Simulation summary

Formula & Space group & Method & Remark & V/N [Å3/atom] \\
\hline
La$_{6}$RhCo$_{2}$ & P$\bar{3}$1m & DFT (r2SCAN) & - & 32.7 \\
HfSc$_{5}$Ru$_{8}$In$_{2}$ & P2/m & DFT (PBEsol) & - & 16.0 \\
AuSnSb$_{2}$ & Cmmm & DFT (r2SCAN) & - & 25.8 \\
Ni₂NdP₂ & I4/mmm, No. 139 & MS-PBEl & doubtful: the cell isn't fully relaxed & 14.5 \\
FePt2 & P63/mmc & SevenNet-l3i5 (machine-learned potential) & - & 14.5 \\
CuAgCdSiTe4 & C2 & PET-OMat-S (machine-learned potential) & - & 30.5 \\
MgLaZnIn$_{2}$ & I$\bar{4}$m2 & DFT (r2SCAN) & - & 24.7 \\
NiAg$_{3}$Al & Cm & DFT (r2SCAN) & - & 15.5 \\